Task: estimate the B3LYP-D4/C-PCM with 12 explicit outer waters result for aqueous [Fe(NH2OH)(H2O)5]²⁺ (octahedral, quintet, ligand bound by 1 O on N, protonated at amine N; ligand, in any protonation state: hydroxylamine).
Answer: mean bond length from Fe to the ligand's O on N 2.105 Å, d_avg(Fe–OH₂) 2.173 Å, number of H-bonds donated by the solute to the outer waters 12 and number of H-bonds accepted from outer-shell waters 3